1. Fe2ZnAl (space group I4/mmm), spins ferromagnetic: BEEF-vdW magnetic moment per atom 1.02 μ_B/atom
2. elpasolite Cl6Cs2NaSm, at 8 GPa: r²SCAN magnetic moment per atom 0.50 μ_B/atom
3. Hf2VS6 (space group R-3), at 2 GPa: LDA (VWN) magnetic moment per atom 0.11 μ_B/atom
4. Fe5Cu2Ni (space group R-3m), on the lattice of Ru5Cu2Ni: r²SCAN magnetic moment per atom 1.95 μ_B/atom
5. MnFeGe (space group Pmmn), at 6 GPa: LDA magnetic moment per atom 1.53 μ_B/atom
6. CoSi2WZr (space group I-4m2), biaxially strained by +3% in the (001) plane, cell otherwise fixed: rMS-RPBEl magnetic moment per atom 0.37 μ_B/atom
7. Co9AgCu2 (space group P-1), P-1 order with 67% unlike pairs: HSE06 magnetic moment per atom 1.47 μ_B/atom
8. CaMn2P2 (space group I4/mmm), ↑↓↑↓ spin stacking of (100) planes: SOGGA11 magnetic moment per atom 0.00 μ_B/atom
9. CaCoLa2O12SrTe2 (space group R3): r²SCAN magnetic moment per atom 0.16 μ_B/atom
10. Au6CoMnPt (space group Cm): LDA magnetic moment per atom 0.69 μ_B/atom
11. Bi2FeO6Sr (space group R3): PBEsol+U magnetic moment per atom 0.40 μ_B/atom
12. CoO (space group F-43m), moments aligned ↑↑↓↓: r²SCAN magnetic moment per atom 0.00 μ_B/atom
13. ClPrS (space group P4/nmm), under +2.4% shear between [110] and [001]: r²SCAN magnetic moment per atom 0.67 μ_B/atom
14. Al4NiPt4Ru (space group Amm2): HSE12s magnetic moment per atom 0.14 μ_B/atom
15. CoCr4IrSi2 (space group P-4m2): r²SCAN (remark: doubtful) magnetic moment per atom 1.00 μ_B/atom
16. Cs2Li2O4Rh (space group Immm), biaxially strained by +1% in the (001) plane: HSE06 magnetic moment per atom 0.11 μ_B/atom
17. CoPt6In (space group P4/mmm): PBEsol (remark: not the ground state) magnetic moment per atom 0.41 μ_B/atom
18. Pt4Ni5 (space group C2/m), spins ferromagnetic: PBEsol magnetic moment per atom 0.51 μ_B/atom
19. Cs4IrS4 (space group C2/m): HSE06 (remark: not the ground state) magnetic moment per atom 0.33 μ_B/atom
20. Ag2Co2Ir3 (space group Cm): r²SCAN magnetic moment per atom 0.81 μ_B/atom
21. Mn3Sn (space group Pm-3m): LDA (remark: not the ground state) magnetic moment per atom 1.26 μ_B/atom
22. F6MoNaRb (space group P312): vdW-DF2 magnetic moment per atom 0.22 μ_B/atom
23. AgNdSeTe (space group R-3m): PBEsol+SOC magnetic moment per atom 0.74 μ_B/atom
24. FeNZr2 (space group P63/mmc): r²SCAN magnetic moment per atom 0.31 μ_B/atom